Simulation summary

## B2 NiGa
PBEsol results
bulk elastic modulus: 177 GPa

## B2 MgAu
PBEsol results
bulk elastic modulus: 93 GPa

## Au-Al-Ga compound Au2Al3Ga (Pn-3m)
PBEsol results
bulk elastic modulus: 111 GPa

## TaV2CN2 (P3m1)
PBEsol results
bulk elastic modulus: 331 GPa